Computed values

Fm3̄m potassium hexachlorostannate (111)/Immm Rb₂PtS₂(011) was studied in r2SCAN+rVV10 with HSE06 band edges, where its band offset VBM(K₂SnCl₆) − VBM(Rb₂PtS₂) equals -2.97 eV and its band offset CBM(K₂SnCl₆) − CBM(Rb₂PtS₂) equals -1.69 eV.

Within r2SCAN+rVV10, the P4₂/mnm chromium dioxide (101)/P6₃/mmc ruthenium(101̄0) interface is found to have a work of separation W_sep of 3.11 J/m^2, a shortest nearest-neighbour distance across the interface of 1.90 Å and a work function difference (CrO₂ minus Ru) of 1.20 eV.

Within r2SCAN+rVV10, the P6₃/mmc zirconium(101̄1)/I4/mmm Gd₂BiO₂(101) interface, coincidence cell 3 is found to have a work of separation W_sep of 2.27 J/m^2, a shortest nearest-neighbour distance across the interface of 2.08 Å and a work function difference (Zr minus Gd₂BiO₂) of 0.279 eV.

Within r2SCAN+rVV10, the P3̄m1 neodymium oxyselenide (0001)/R3̄c alumina(0001) interface is found to have a work of separation W_sep of 1.84 J/m^2, a shortest nearest-neighbour distance across the interface of 1.79 Å and an interface dipole Δ of -0.991 eV.

the Fd3̄m NdMg₂(111)/P6₃mc aluminum nitride (0001)A interface was studied in r2SCAN+rVV10, where its shortest nearest-neighbour distance across the interface equals 2.38 Å and its interface dipole Δ equals 0.0555 eV.

Within DFT-r2SCAN, ZnGaTiN₃ in Cc, #9 is found to have a magnetic moment of 0.00 μ_B/atom.

the P6₃/mmc magnesium(101̄1)/Pnma dinickel silicide (001) interface was studied in r2SCAN+rVV10, where its work of separation W_sep equals 3.18 J/m^2, its shortest nearest-neighbour distance across the interface equals 2.52 Å and its work function difference (Mg minus Ni₂Si) equals -0.822 eV.

Within r2SCAN+rVV10 with HSE06 band edges, Pm3̄m potassium magnesium fluoride (100)/P6₃/mmc tungsten diselenide (0001) is found to have a band offset VBM(KMgF₃) − VBM(WSe₂) of -4.18 eV and a band offset CBM(KMgF₃) − CBM(WSe₂) of 4.20 eV.

Within r2SCAN+rVV10, the P4/nmm bismuth oxyiodide (001)/Pm3̄m barium stannate (100) interface is found to have a work of separation W_sep of 0.382 J/m^2, a shortest nearest-neighbour distance across the interface of 3.24 Å and an interface dipole Δ of -0.754 eV.

Within r2SCAN+rVV10 with HSE06 band edges, Pm3̄m scandium fluoride (110)/R3̄ barium hexafluorostannate (011̄2) is found to have a band offset VBM(ScF₃) − VBM(BaSnF₆) of -0.284 eV and a band offset CBM(ScF₃) − CBM(BaSnF₆) of 0.757 eV.

Within r2SCAN+rVV10, the Fd3̄m LaRu₂(100)/Fm3̄m calcium sulfide (100) interface is found to have a shortest nearest-neighbour distance across the interface of 2.37 Å and an interface dipole Δ of 0.809 eV.

Within r2SCAN+rVV10, the Fm3̄m sodium iodide (100)/F4̄3m silver iodide (110) interface, coincidence cell 2 is found to have a work of separation W_sep of 0.213 J/m^2, a shortest nearest-neighbour distance across the interface of 2.88 Å and an interface dipole Δ of -1.08 eV.

Within r2SCAN+rVV10, the Fm3̄m sodium selenide (111)/P6₃/mmc molybdenum ditelluride (0001) interface is found to have a work of separation W_sep of 0.259 J/m^2, a shortest nearest-neighbour distance across the interface of 3.18 Å and an interface dipole Δ of -0.615 eV.

the P4₂/mnm iridium oxide (101)/P6₃/mmc thulium(101̄0) interface, coincidence cell 3 was studied in r2SCAN+rVV10, where its work of separation W_sep equals 6.06 J/m^2, its shortest nearest-neighbour distance across the interface equals 2.07 Å and its work function difference (IrO₂ minus Tm) equals 1.81 eV.

Fm3̄m potassium hydride (110)/P1̄ calcium pyrovanadate (001) was studied in r2SCAN+rVV10 with HSE06 band edges, where its band offset VBM(KH) − VBM(Ca₂V₂O₇) equals 2.47 eV and its band offset CBM(KH) − CBM(Ca₂V₂O₇) equals 2.46 eV.

Within r2SCAN+rVV10, the R3̄m RbNdO₂(0001)/Pnma tin selenide (100) interface is found to have a work of separation W_sep of 0.246 J/m^2, a shortest nearest-neighbour distance across the interface of 3.65 Å and an interface dipole Δ of -1.91 eV.

ZrReSi in P6̄2m, #189 (partner: Zn(0001)) was studied in r2SCAN+rVV10, where its interfacial adhesion work W_adh with Zn(0001) at the r²SCAN+rVV10 level equals 3.48 J/m^2 and its wetting ratio W_ad/2γ with Zn(0001) (r²SCAN+rVV10) equals 2.92.

When the interface of Si with TiO2 (amorphous) is measured, the conduction band offset is 0.1 eV (TiO2's edge is the higher, film). When the interface of Si with TiO2 (anatase) is measured, the valence band offset is 1 eV (Si's edge is the higher, film, amorphous interfacial layer present, temperature-dependent leakage current). Within r2SCAN+rVV10 with HSE06 band edges, Fd3̄m silicon(100)/I4₁/amd titanium dioxide (112) is found to have a band offset VBM(Si) − VBM(TiO₂) of 2.55 eV and a band offset CBM(Si) − CBM(TiO₂) of 0.0742 eV.

Within r2SCAN+rVV10, the P3̄1m calcium metaantimonate (101̄1)/R3̄m MgB₉N(101̄1) interface is found to have a work of separation W_sep of 2.87 J/m^2, a shortest nearest-neighbour distance across the interface of 1.42 Å and an interface dipole Δ of 0.212 eV.

Within DFT-PBEsol, PdHf₃O₈ in P2, #3 is found to have a theoretical electronic band gap of 1.09 eV.

Within DFT-r2SCAN, YSc2B6 in P6/mmm is found to have a K_0 of 185 GPa.

a PtSSe/zirconium disulfide heterobilayer was studied in HSE06 with r2SCAN's spin-orbit shift, where its theoretical band gap E_g of ZrS₂ equals 1.98 eV and its theoretical band gap E_g of PtSSe equals 2.11 eV.

the Fm3̄m gold(100)/Fm3̄m rubidium chloride (100) interface was studied in r2SCAN+rVV10, where its shortest nearest-neighbour distance across the interface equals 2.85 Å and its interface dipole Δ equals 1.40 eV.

Within r2SCAN+rVV10 with HSE06 band edges, Pnma PtGe(001) on Fm-3m NaCl(100) (remark: this method failed a lab check: a barrier's change between two metals on one substrate) is found to have a Schottky barrier to the conduction band of 3.20 eV and a Schottky barrier to the valence band of 3.48 eV.

Ia3̄ lutetium oxide (110)/R3̄ magnesium titanate (101̄4) was studied in r2SCAN+rVV10 with HSE06 band edges, where its band offset VBM(Lu₂O₃) − VBM(MgTiO₃) equals 0.827 eV and its band offset CBM(Lu₂O₃) − CBM(MgTiO₃) equals 1.28 eV.

Imma Zn2SnO4(101) [spinel (111)] on P63mc AlN(0001)A was studied in r2SCAN+rVV10 with HSE06 band edges, where its band offset VBM(Zn₂SnO₄) − VBM(AlN) equals -1.19 eV and its band offset CBM(Zn₂SnO₄) − CBM(AlN) equals -4.01 eV.

the P6₃/mcm Y₅Si₃(0001)/P6₃/mmc indium monoselenide (0001) interface was studied in r2SCAN+rVV10 (remark: this method failed a lab check: work of separation), where its work of separation W_sep equals 2.16 J/m^2.

Within r2SCAN+rVV10 with HSE06 band edges, single-layer molybdenum ditelluride/titanium diselenide (remark: this method failed a lab check: a barrier's change between two contacts, against spectra) is found to have a Schottky barrier to the conduction band of 1.37 eV and a Schottky barrier to the valence band of 0.0108 eV.

Within r2SCAN+rVV10 with HSE06 band edges, C2/m Ga2O3(100) on Pnma CaSc2O4(100) is found to have a band offset VBM(Ga₂O₃) − VBM(CaSc₂O₄) of -1.06 eV and a band offset CBM(Ga₂O₃) − CBM(CaSc₂O₄) of -2.08 eV.

Within r2SCAN+rVV10, the Fm3̄m calcium(100)/R32 nickel subsulfide (101̄1) interface is found to have a work of separation W_sep of 4.10 J/m^2, a shortest nearest-neighbour distance across the interface of 2.64 Å and a work function difference (Ca minus Ni₃S₂) of -1.87 eV.

Within r2SCAN+rVV10 with HSE06 band edges, Fm3̄m lanthanum bismuthide (100) on P4₂/mnm tin dioxide (100), coincidence cell 2 (remark: this method failed a lab check: a barrier's change between two metals on one substrate) is found to have a Schottky barrier to the conduction band of -0.264 eV and a Schottky barrier to the valence band of 3.12 eV.

Within r2SCAN+rVV10, the Fm3̄m rubidium bromide (110)/R3̄m RbTmO₂(101̄4) interface, coincidence cell 2 is found to have a work of separation W_sep of 0.280 J/m^2, a shortest nearest-neighbour distance across the interface of 2.93 Å and an interface dipole Δ of 0.236 eV.